| Compound | Symmetry | Functional | Computed widest gap near the Fermi level [eV] | Computed gap between filled and empty levels [eV] |
|---|---|---|---|---|
| Ge2As2Te5 | P-3m1 | HSEsol | 0.522 | 0.522 |